DFT results

crystal & symmetry & system & functional & remark & binding energy of the complex (positive if association is favoured) [eV] \\
\hline
Mo & Im-3m & F-H pair (F off-centre on a vacant Mo site and interstitial H), 108-site supercell, 2.33 Å apart, sharing 2 host neighbours, F beside 5 Mo, H beside 4 Mo & r2SCAN & not checked against measurements; may include binding to the vacancy beside F; the interaction reaches far, so further shells and periodic images may matter & 0.290 \\
hexagonal Ru & P6$_{3}$/mmc, no. 194 & substitutional Al-P pair (both on Ru sites), 96-site supercell, 2.90 Å apart, on lattice sites 2.65 Å apart, sharing 2 host neighbours & RPBE on rescaled r2SCAN geometries & the same calculation in r2SCAN missed its lab check on indium's pairs in Cu and Ag; the interaction reaches far, so further shells and periodic images may matter & 0.134 \\